{"formula": "hydroxylated monoclinic ZrO2(-111), with 4.5 bridging OH per nm²", "case": "surface Zr atom (bonded to 6 O, and to O of the adsorbate; 1.6 Å below the adsorbate-free surface's top heavy atom) beside intact adsorbed CF3COOH, coverage 0.75 per nm²", "xc": "r²SCAN ΔSCF on r²SCAN+rVV10 geometries", "remark": "its lab check passed, but had no case like this; its calibration, in a metal, may not carry over; at best metastable, as a reacted form is lower; a bond of the surface opens; less sure for a transition metal in a compound", "core-level Zr 3d5/2 binding energy (from the vacuum level of the adsorbate-free surface, calibrated to one measured line) [eV]": 186.32}